At the HSEsol level, Hf3 O32 Sr24 V1 (P4/mmm) shows a formation energy per atom of -3.02 eV per atom.
At the G0W0@r²SCAN level, lead(II) arsenate (P21/c) shows a calculated E_g^G₀W₀ of 5.39 eV.